At the AM05 level, Na4Al3Ge in Pmm2 (remark: doubtful: it includes the strain energy of another functional's geometry) shows a formation energy of 0.2 eV per atom.